Calculated properties

boron nitride in No. 187, +3% (0001) biaxial strain by LDA (VWN) (remark: doubtful) -> mh* (harmonic average over directions) 0.923 m₀
Au1 Rh1 Sn2 Zr2 in No. 160 by PBEsol -> mh* (harmonic average over directions) 0.568 m₀, Hill-averaged shear modulus GH 60.64 GPa, VRH Young's modulus 157.9 GPa, elastic stiffness constant C11 216.0 GPa, elastic stiffness constant C12 94.03 GPa
ScAlO3 in C2/c, at 4 GPa by TPSS -> mh* (harmonic average over directions) 0.912 m₀
Bi1 Li1 O12 V4 in No. 2, at 2.5 GPa by r2SCAN -> mh* (harmonic average over directions) 0.951 m₀
Al2 Ga2 O8 Si1 in No. 12 by PBEsol -> mh* (harmonic average over directions) 3.089 m₀
15R-SiC in R3m, +2.4% biaxial strain in the (0001) plane by LDA -> mh* (harmonic average over directions) 0.533 m₀; vs observed: unstrained SiC (4H, P63mc): hole mass 1 m_e (300 K)
CaBaHf2O6 in Amm2 by r2SCAN (remark: doubtful) -> mh* (harmonic average over directions) 1.883 m₀
La3Ti2N3O4 in I-4m2, -3% biaxial strain in the (001) plane by PBE -> mh* (harmonic average over directions) 0.670 m₀, E_strained − E_unstrained 23.38 meV per atom, direction-averaged in-plane stress σip (positive for tension) -9.517 GPa
ScGe2SbS5 in P3m1 by r2SCAN -> mh* (harmonic average over directions) 0.808 m₀
Al4 Ga1 P5 in No. 44 by PBEsol -> mh* (harmonic average over directions) 0.315 m₀, Hill-averaged shear modulus GH 46.99 GPa, VRH Young's modulus 119.3 GPa
CsCl-type cesium iodide in No. 221 by PBE -> mh* (harmonic average over directions) 1.026 m₀
F2 O1 Sn2 in No. 12, uniaxial [001] strain of -2.25% by rev-vdW-DF2 (remark: doubtful) -> mh* (harmonic average over directions) 0.996 m₀
tin tetrachloride in No. 13 by r²SCAN+rVV10 (remark: doubtful) -> mh* (harmonic average over directions) 2.019 m₀
TaSbO5 in Cmcm by PBEsol (remark: doubtful) -> mh* (harmonic average over directions) 1.565 m₀
Cd1 Mg1 O6 Zn4 in No. 156, uniaxial [1-100] strain of +1% by PBEsol (remark: doubtful: the gap is so narrow that the bands may be inverted) -> mh* (harmonic average over directions) 0.552 m₀
BiTeCl in P63mc, -0.75% uniaxial strain along [0001] by r²SCAN+D3(BJ) -> mh* (harmonic average over directions) 0.804 m₀, E_strained − E_unstrained 0.113 meV per atom, tension-positive uniaxial stress -0.142 GPa
vacancy-ordered double perovskite Cs2SnCl6 in Fm-3m, +1.2% biaxial strain in the (001) plane by r2SCAN (remark: doubtful) -> mh* (harmonic average over directions) 1.954 m₀
KAlSnO4 in P31c by r2SCAN (remark: doubtful) -> mh* (harmonic average over directions) 2.897 m₀
yttrium orthoaluminate in No. 74, -2% (001) biaxial strain by GLLB-SC -> mh* (harmonic average over directions) 1.017 m₀
Ge1 Li8 O8 Si1 in No. 38, uniaxial [010] strain of -0.5% by PBE+D3 (remark: doubtful) -> mh* (harmonic average over directions) 2.977 m₀
Hf1 O10 Zr4 in No. 166, at 5 GPa by r²SCAN+D3(BJ)-ATM -> mh* (harmonic average over directions) 0.716 m₀
In1 N3 Sc1 Y1 in No. 164, +1.5% (0001) biaxial strain by PBE -> mh* (harmonic average over directions) 0.581 m₀, E_strained − E_unstrained 6.666 meV per atom, direction-averaged in-plane stress σip (positive for tension) 5.477 GPa
Nb2 O10 Ta1 V1 in No. 6 by PBE -> mh* (harmonic average over directions) 2.435 m₀
Pt1 S6 Ti1 Zr1, ultrathin sheet, biaxially strained in plane by +1.5% by PBE+SOC -> mh* (harmonic average over directions) 0.519 m₀